First-principles data

[DFT (PBEsol)] VCu (space group Cmmm, orthorhombic): volume = 12.3 Å³/atom
[DFT (PBEsol)] SrAgCuGe2 (space group I-4m2): density of states within about 0.2 eV of the Fermi level = 0.312 states/eV per atom, shear modulus (Hill average) = 39.06 GPa, Young's modulus (Hill average) = 100.3 GPa, elastic constant C11 = 137.5 GPa, elastic constant C12 = 28.76 GPa, elastic constant C13 = 57.95 GPa
[PET-MAD-S 1.6 (machine-learned potential)] ordered K0.5Rb0.5F2 (space group Cmmm, orthorhombic): highest zone-centre vibration of the computed cell = 458.7 cm⁻¹
[PBEsol+U] Sr2MgCrO6 (space group I4/m, tetragonal): theoretical band gap = 0.48 eV
[HSE12s] Y3ScO (space group Pm-3m): density of states within about 0.2 eV of the Fermi level = 1.083 states/eV per atom
[DFT (PBEsol)] ScZr4 (space group I4/m, tetragonal) (remark: without LO-TO splitting): highest zone-center phonon frequency = 202 cm-1
[HSE06 hybrid DFT] ZnLa3O (space group Pm-3m, cubic): shear modulus (Hill average) = 35.80 GPa, Young's modulus (Hill average) = 90.44 GPa, elastic constant C11 = 120.8 GPa, elastic constant C12 = 35.05 GPa, elastic constant C44 = 31.73 GPa, Poisson's ratio (Hill average) = 0.263
[DFT (PBEsol)] CuAgIn2S2Se2 (space group P1, triclinic): bulk modulus = 63 GPa